Calculations on the (10-10) surface of CaSn2Te3 [P-3m1] (11.6 Å film) with HSE yield an electron affinity χ of 4.0 eV. Calculations on a (100)-oriented orthorhombic Ti2HfN2 surface [Immm] (slab thickness = 4.6 Å) with HSE yield a vacuum work function of 3.2 eV. Calculations on the (100) surface of Mn2Pt5Zn [Pbam] (10.9 Å film) with r²SCAN yield a vacuum work function of 4.6 eV. With HSE, we obtain for a neutral Na vacancy (site 2 of 2) in NaAuGe [Imm2] (24-atom cell) a density of electronic states g(E) within roughly 0.4 eV on either side of the Fermi level of 0.287 states/eV per atom.